Computed values

Calculations on the Geᵢ× defect in monoclinic ordered Cd₂Sn₀.₅Ge₀.₅O₄ in C2/m (28-atom supercell) with HSE06 yield a calculated largest energy gap near the Fermi level of 1.304 eV and a calculated HOMO-LUMO gap of 1.304 eV. Calculations on a neutral Sr interstitial in Ba5Sr4 in I4/mmm (27-atom cell, Ba-rich) with HSE06 (remark: doubtful: it includes the strain energy of another functional's geometry) yield a formation enthalpy of 2.07 eV. Calculations on the V_Hf× defect (site 2 of 2) in tetragonal ordered Hf₀.₈Zr₀.₂C in I4/mmm (pure-element reservoirs, 50-atom supercell) with PBEsol yield a formation enthalpy of 9.66 eV. With PBEsol, we obtain for a (010) surface slab of Sr₂FeTaO₆ (~11 Å thick, outermost O replaced by Se) a WF of 5.49 eV. With HSE06, we obtain for the (112̄0) rhombohedral RbSbTe₂ surface in R3m (t_film = 6.7 Å) a calculated direct band gap of 1.265 eV. Calculations on cubic Co₇PdMn₄Ga₄ in Fd3̄m (far configuration) with r2SCAN (remark: doubtful: it includes the strain energy of another functional's geometry) yield an E_int of the pair (< 0 for attraction) of 0.269 eV. Calculations on rhombohedral YInSe₃ in R3c with PBEsol (remark: without LO-TO splitting) yield a maximum zone-center phonon frequency (no LO-TO splitting) of 206 cm^-1. With r2SCAN, we obtain for the V_Pt× defect in rhombohedral La₂PtAl₃ in R3̄m (24-atom supercell) an average outward relaxation of the first-neighbor shell around the defect of 0.133 Å and a maximum host-atom displacement of 0.144 Å.